Calculated properties

| Formula | Symmetry | Functional | Result |
|---|---|---|---|
| UTl₂I₂Br₄ | No. 12 | r²SCAN+U | electron occupation of the 6s subshell per thallium atom 2.0; mean energy of the filled thallium 6s states measured from the valence band edge -4.02 eV; electron occupation of the 6p subshell per thallium atom 0.7; electron occupation of the 6d subshell per uranium atom 2.3; electron occupation of the 5f subshell per uranium atom 2.8; mean energy of the filled uranium 5f states measured from the valence band edge -0.78 eV |
| FeEu₂SbO₆ | No. 12 | r²SCAN+U | electron occupation of the 5d subshell per europium atom 1.0; occupied Eu 5d band centre relative to E_F -4.62 eV; electron occupation of the 4f subshell per europium atom 6.6; occupied Eu 4f band centre relative to E_F -0.67 eV; electron occupation of the 3d subshell per iron atom 6.1; occupied Fe 3d band centre relative to E_F -4.04 eV |
| K₅SiP₃ | No. 62 | r²SCAN+rVV10 | electron occupation of the 3p subshell per potassium atom 6.0; mean energy of the filled potassium 3p states measured from the valence band edge -14.74 eV; electron occupation of the 3p subshell per silicon atom 2.6; electron occupation of the 3p subshell per phosphorus atom 4.4; mean energy of the filled phosphorus 3p states measured from the valence band edge -1.55 eV |
| Ru₂CaGeP | No. 107 | r2SCAN meta-GGA | electron occupation of the 3p subshell per phosphorus atom 3.5; occupied P 3p band centre relative to E_F -4.72 eV |